Cu monomer on Rh(110)
functional: PBEsol
remark: the same calculation in r2SCAN+rVV10 missed its lab check on barriers
hopping diffusion barrier in the easiest direction: 0.536 eV
hopping diffusion barrier in the second easiest direction: 1.309 eV
barrier for exchange with a surface atom: 1.079 eV

single Cu adatom on clean NiSi(010) (Pnma setting with b as the shortest axis)
functional: r2SCAN+rVV10
remark: this method missed its lab check on barriers; the adatom is metastable, as it's lower once it enters or rearranges the surface; the thin slab distorts; the surface is metastable, as it has a lower form
hopping diffusion barrier in the easiest direction: 0.584 eV
hopping diffusion barrier in the second easiest direction: 1.357 eV

Ru monomer on Os(0001)
functional: RPBE
remark: the same calculation in r2SCAN+rVV10 missed its lab check on barriers; functionals disagree on its spin
hopping diffusion barrier in the easiest direction: 0.582 eV

single molybdenum adatom on a bare RuAl(110) surface
functional: rev-vdW-DF2
remark: the same calculation in r2SCAN+rVV10 missed its lab check on barriers
hopping diffusion barrier in the easiest direction: 1.431 eV